Simulation summary

Fe2Co in #187
functional: r2SCAN
calculated band gap: 0.0 eV

Ba2AlSiP in P21/m, (010) surface, 4.3 Å film
functional: PBEsol
calculated band gap: 0.6 eV

tetragonal ruthenium sesquisilicide
functional: HSE06
calculated band gap: 0.9 eV
experiment: band gap 0.44 eV (high-temperature, thermal gap)

HgZnSeTe in #31
functional: LDA
calculated band gap: 0.0 eV